First-principles data

[PBEsol] bixbyite indium oxide (Ia3̄), Cr_In (site 1 of 2), sublattice concentration 1/16: ΔE_sub = -0.46 eV
[PET-MAD-S 1.6 (machine-learned potential)] Pt9Pd2Sb (P4/mmm), Ag substituting for Pd, 1 in 8: ΔE_sub = 0.11 eV
[HSE06] monoclinic Mg₅P₈ (C2/m), Ca_Mg (site 3 of 3), sublattice concentration 1/10: ΔE_sub = -1.12 eV
[BEEF-vdW] monoclinic W₂NbS₃Te₃ (Cm), Se_S (site 2 of 3), sublattice concentration 1/9 (remark: doubtful: it includes the strain energy of another functional's geometry): ΔE_sub = 0.50 eV
[HSE06] antiperovskite rubidium auride oxide, N_O, sublattice concentration 1/7: ΔE_sub = 4.97 eV
[SevenNet-0 (machine-learned potential)] trigonal VHf₂C₃ (P3̄m1), Ge_C (next to 3 Hf and 3 V), sublattice concentration 1/12: ΔE_sub = 1.13 eV
[r2SCAN] orthorhombic Ti₂CaO₄ (Cmcm), Cr_Ca, sublattice concentration 1/6 (remark: doubtful: the cells may be in different spin or electronic states, so their differences needn't come from the stated change): ΔE_sub = 3.50 eV
[r²SCAN+D3(BJ)] HfTe3 (P21/m), Ti substituting for Hf, 1 in 8: ΔE_sub = 0.67 eV
[r2SCAN] rhombohedral Sb₄Te₃ (R3̄m), Ni_Sb (3-fold site), sublattice concentration 1/16 (remark: doubtful: it includes the strain energy of another functional's geometry): ΔE_sub = 1.44 eV
[rev-vdW-DF2] cubic CuPt₇ (Fm3̄m), Sb_Cu, sublattice concentration 1/4 (remark: doubtful: it includes the strain energy of another functional's geometry): ΔE_sub = 0.27 eV
[HSE06] Cu2CdGeSe2Te2 (C2), Ga substituting for Ge, 1 in 4 (remark: doubtful: it includes the strain energy of another functional's geometry): ΔE_sub = -0.42 eV
[r²SCAN+rVV10] Co5NiS8 (F-43m), Au substituting for Ni, 1 in 4: ΔE_sub = 1.34 eV